Simulation summary

the study of adsorption in HSE06 (starting from r2SCAN's structures) predicts that the (110) Nb2Pt3 surface [No. 71] has an adsorption energy E_ads of H at the HSE06 level of -0.87 eV, an E_ads of CO (HSE06) of -2.14 eV and an atomic hydrogen adsorption energy minus CO adsorption energy with the HSE06 hybrid functional of 1.27 eV. the study of adsorption in HSE06 (starting from r2SCAN's structures) gives the (11-20) wurtzite zinc(II) sulfide surface (slab: large) an adsorption energy E_ads of H at the HSE06 level of 1.93 eV. the study of adsorption in HSE06 (starting from r2SCAN's structures) predicts that the (110) VRuP2 surface [No. 26] has an adsorption energy E_ads of H at the HSE06 level of -0.50 eV, an adsorption energy E_ads of N at the HSE06 level of -0.14 eV and a HSE06 adsorption energy of H relative to that of N of -0.36 eV. the study of adsorption in HSE06 (starting from r2SCAN's structures) predicts that the (001) surface of NiAuBi3 [P21/m] has an adsorption energy E_ads of H at the HSE06 level of 0.526 eV, an E_ads of CO (HSE06) of 0.00 eV and an atomic hydrogen adsorption energy minus CO adsorption energy with the HSE06 hybrid functional of 0.52 eV. the study of adsorption in HSE06 (starting from r2SCAN's structures) predicts that the (100) Ti3TaN4 surface [No. 221] has an adsorption energy E_ads of H at the HSE06 level of -0.42 eV, an E_ads of OH (HSE06) of -1.243 eV and an atomic hydrogen adsorption energy minus OH adsorption energy with the HSE06 hybrid functional of 0.82 eV. the study of adsorption in HSE06 (starting from r2SCAN's structures) gives the (001) WMoC2 surface [No. 25] an adsorption energy E_ads of H at the HSE06 level of -1.70 eV, an adsorption energy E_ads of N at the HSE06 level of -1.91 eV and a HSE06 adsorption energy of H relative to that of N of 0.21 eV. the study of adsorption in HSE06 (starting from r2SCAN's structures) gives the (100) surface of antiperovskite Ti3InC [Pm-3m] an adsorption energy E_ads of H at the HSE06 level of -0.94 eV. the study of adsorption in HSE06 (starting from r2SCAN's structures) gives the (001) surface of MgZr2Cu [P4mm] an adsorption energy E_ads of H at the HSE06 level of -0.48 eV, an adsorption energy E_ads of S at the HSE06 level of -2.77 eV and a HSE06 adsorption energy of H relative to that of S of 2.29 eV. the study of adsorption in HSE06 (starting from r2SCAN+rVV10's structures) gives the (010) Cd3Te2Se surface [No. 9] (remark: at this coverage) an adsorption energy E_ads of H at the HSE06 level of 1.70 eV. the study of adsorption in HSE06 (starting from r2SCAN+rVV10's structures) gives the (20-1) TaNb2Te6 surface [No. 12] an adsorption energy E_ads of H at the HSE06 level of 0.23 eV. the study of adsorption in HSE06 (starting from r2SCAN+rVV10's structures) predicts that the (103) TlHo3Te2 surface [No. 71] has an adsorption energy E_ads of H at the HSE06 level of -0.27 eV. the study of adsorption in HSE06 (starting from r2SCAN's structures) gives the (1-11) Pd4Ge surface [No. 2] an adsorption energy E_ads of H at the HSE06 level of -0.54 eV, an adsorption energy E_ads of S at the HSE06 level of -1.318 eV and a HSE06 adsorption energy of H relative to that of S of 0.77 eV.